Calculated properties

2H-barium nickelate (space group P6₃/mmc) by HISS+SOC (remark: without LO-TO splitting) → ω_max(Γ) 701 1/cm
CuNiTe (space group F4̄3m), -3% biaxial strain in the (001) plane, other dimensions held by DFT-LDA (remark: without LO-TO splitting) → ω_max(Γ) 263 1/cm